When PdTlF<sub>3</sub> in Pm-3m is calculated with r2SCAN, the atomic volume is 16 Å³/atom.
When V6Mo5Ru in Immm is calculated with r2SCAN, the atomic volume is 14 Å³/atom.